Simulation summary

compound & space group & case & theory & calculated band gap [eV] \\
\hline
BaSeO4 & F-43m & at 10 GPa & DFT (r2SCAN) & 4.2 \\